Formula, Case, Functional, gap from the lowest to the next electron configuration found with the atoms 1.2 Å apart [eV], gap from the lowest to the next electron configuration found with the atoms 1.3 Å apart [eV], gap from the lowest to the next electron configuration found with the atoms 1.4 Å apart [eV], gap from the lowest to the next electron configuration found with the atoms 1.5 Å apart [eV], gap from the lowest to the next electron configuration found with the atoms 1.6 Å apart [eV], gap from the lowest to the next electron configuration found with the atoms 1.8 Å apart [eV]
pair of neutral Cu and Ru atoms in vacuum, putative electronic ground state, scalar-relativistic r2SCAN, 0.70, 0.78, 0.34, 0.09, 0.02, 0.05